cubic potassium hexabromotitanate (K2TiBr6) (Fm-3m, #225)
functional: HSE06
calculated energy gap: 2.54 eV

rhombohedral Ca2PI (R-3m, #166)
functional: DD-RSH-CAM with spin-orbit coupling
calculated energy gap: 2.81 eV

AgGa2Te3I (Cm)
functional: HSE06
calculated energy gap: 1.33 eV

monoclinic CuGa2Te3I (Cm, #8)
functional: HSE06
calculated energy gap: 1.32 eV